{"compound": "orthorhombic Sc2IrCrO8", "space_group": "Cmmm", "system": "neutral Cr-on-Sc antisite defect (Cr_Sc), 24-atom cell", "method": "r²SCAN", "remark": "doubtful", "mean outward shift of the defect site's first shell of neighbours [Å]": -0.123, "largest shift of a host atom [Å]": 0.159}
{"compound": "triclinic BiTaO4", "system": "Nb replacing Bi (Nb_Bi) (site 1 of 2), 1 in 4", "method": "r²SCAN+rVV10", "net spin moment of the cell [μB]": 2}
{"compound": "tetragonal SrCaAl4Po8", "space_group": "P422", "method": "TASK", "electron effective mass [electron masses]": 0.29}
{"compound": "hexagonal HfZrAsP", "space_group": "P-6m2", "system": "Se replacing P (Se_P), 1 in 8", "method": "rVV10", "remark": "doubtful: it includes the strain energy of another functional's geometry", "substitution energy [eV]": 0.86}
{"compound": "Y2HfN3", "space_group": "P-3m1", "system": "neutral N vacancy (next to 3 Hf and 3 Y), 24-atom cell, from the pure elements", "method": "MS-B86bl", "remark": "doubtful: it includes the strain energy of another functional's geometry", "formation energy [eV]": 3.80}
{"compound": "312 MAX phase Zr3C2Sn", "system": "neutral Zr-site vacancy (V_Zr) (6-fold site), 36-atom cell", "method": "SG4", "density of states within about 0.4 eV of the Fermi level [states/eV per atom]": 0.302}
{"compound": "rhombohedral Sn2TaSe6", "space_group": "R-3", "method": "SCAN+rVV10", "formation energy [eV per atom]": -0.47}
{"compound": "tetragonal TaPd", "space_group": "P4/nmm", "method": "MVS", "density of states within about 0.4 eV of the Fermi level [states/eV per atom]": 0.535}
{"compound": "Heusler TiCo2Al", "space_group": "Fm-3m", "system": "Mo replacing Ti (Mo_Ti), 1 in 8", "method": "SevenNet-l3i5 (machine-learned potential)", "substitution energy [eV]": 1.68}
{"compound": "rhombohedral RhNiCu2", "space_group": "R-3m", "system": "(11-20)-oriented surface, 7.7 Å film", "method": "r²SCAN", "magnetic moment [μB per atom]": 0.23}
{"compound": "tetragonal MgTiPdIn", "space_group": "P4mm", "method": "HSE06", "density of states within about 0.4 eV of the Fermi level [states/eV per atom]": 0.507}
{"compound": "elpasolite Cs2NaLaCl6", "system": "neutral Cl interstitial (Cl_i), 30-atom cell, from the pure elements", "method": "PET-OMat-S (machine-learned potential)", "remark": "doubtful: the cell's symmetry or starting geometry may have kept it from a lower structure", "formation energy [eV]": 0.79}
{"compound": "Nb2TiVS2O6", "space_group": "Amm2", "method": "r²SCAN", "volume [Å³ per atom]": 12.8}
{"compound": "orthorhombic Ta4Cr7Mo", "space_group": "C222_1", "system": "middle pair", "method": "HISS", "density of states within about 0.4 eV of the Fermi level [states/eV per atom]": 0.525}
{"compound": "monoclinic SrBiAs", "space_group": "C2/c", "system": "Ba replacing Sr (Ba_Sr), 1 in 10", "method": "PBEsol", "lattice constant a [Å]": 4.519, "lattice constant b [Å]": 18.19, "lattice constant c [Å]": 4.326, "mean distance from the doped site to its 10 nearest neighbours [Å]": 3.463, "change in volume per atom [%]": 1.095}
{"compound": "ScRh3Si7", "space_group": "R-3c", "system": "As substituting for Si (8-fold site), 1 in 28", "method": "PBEsol", "substitution energy [eV]": 1.05}
{"compound": "hexagonal ordered ScTe0.5Se0.5", "space_group": "P6_3/mmc", "system": "(11-20)-oriented surface, 3.9 Å film", "method": "r²SCAN", "density of states within about 0.4 eV of the Fermi level [states/eV per atom]": 0.752}
{"compound": "hexagonal ZrCoZn", "space_group": "P-62m", "method": "r²SCAN", "remark": "doubtful: the cells may be in different spin or electronic states, so their differences needn't come from the stated change", "formation energy [eV per atom]": -0.24}
{"compound": "monoclinic Nb2W8Mo", "space_group": "C2/m", "system": "(001)-oriented surface, 13.7 Å film", "method": "r²SCAN", "mean distance to the nearest neighbour [Å]": 2.689, "distance between the film's outermost nuclei [Å]": 12.65, "shortest distance between two atoms [Å]": 2.573}
{"compound": "orthorhombic Cu2GeSe3", "space_group": "Cmc2_1", "system": "(100)-oriented surface, 17.5 Å film", "method": "MS-PBEl", "remark": "doubtful: it includes the strain energy of another functional's geometry", "surface energy [J/m²]": 0.10}
{"compound": "tetragonal MgCdHg2Se4", "space_group": "I-42m", "system": "Cu replacing Cd (Cu_Cd), 1 in 4", "method": "PET-MAD-S 1.6 (machine-learned potential)", "substitution energy [eV]": 1.38}
{"compound": "rhombohedral MgLa2MnO6", "space_group": "R-3", "system": "Cu replacing Mg (Cu_Mg), 1 in 4", "method": "r²SCAN", "lattice constant a [Å]": 5.514, "lattice constant c [Å]": 13.26, "mean distance from the doped site to its 6 nearest neighbours [Å]": 2.028, "change in volume per atom [%]": -0.035}
{"compound": "BaTiO3", "space_group": "Amm2", "system": "Ir substituting for Ti, 25% Ir", "method": "PBEsol", "net spin moment of the cell [μB]": 1, "largest spin moment on one atom [μB]": 0.464}
{"compound": "cubic TiPdNiSn", "space_group": "F-43m", "system": "neutral Pd-site vacancy (V_Pd), 32-atom cell", "method": "MS-PBEl", "density of states within about 0.4 eV of the Fermi level [states/eV per atom]": 0.608}
{"compound": "CaScCuSe3", "space_group": "P21/m", "system": "(010) surface, 7.7 Å film", "method": "r²SCAN+D3(BJ)", "electron affinity [eV]": 3.51}
{"compound": "orthorhombic Ag9Cu", "space_group": "Pmmm", "system": "(110)-oriented surface, 6.9 Å film", "method": "LDA", "remark": "doubtful", "density of states within about 0.2 eV of the Fermi level [states/eV per atom]": 0.249}
{"compound": "tetragonal CaPd12Sn3", "space_group": "P4/mmm", "method": "rev-vdW-DF2", "remark": "doubtful: it includes the strain energy of another functional's geometry", "formation energy [eV per atom]": -0.51}
{"compound": "Ni3CuSn3", "space_group": "Cm", "system": "(010) surface, 10.1 Å film", "method": "r²SCAN+rVV10", "surface energy [J/m²]": 1.38}
{"compound": "rhombohedral Nb2Mn3Ge", "space_group": "R-3m", "system": "neutral Ge-on-Nb antisite defect (Ge_Nb), 24-atom cell", "method": "HSEsol", "density of states within about 0.4 eV of the Fermi level [states/eV per atom]": 0.599, "spin polarisation near the Fermi level [%]": 18.19, "largest spin moment on one atom [μB]": 3.511}
{"compound": "Gd2AgZn", "space_group": "P4/mmm", "system": "(110) surface, 5.1 Å film", "method": "BEEF-vdW", "work function [eV]": 3.29}
{"compound": "tetragonal Hf4NbC2N3", "space_group": "I4mm", "method": "r²SCAN", "volume [Å³ per atom]": 11.7}
{"compound": "rhombohedral PtNi3", "space_group": "R-3m", "system": "(10-10)-oriented surface, 6.8 Å film", "method": "r²SCAN", "work function [eV]": 4.86}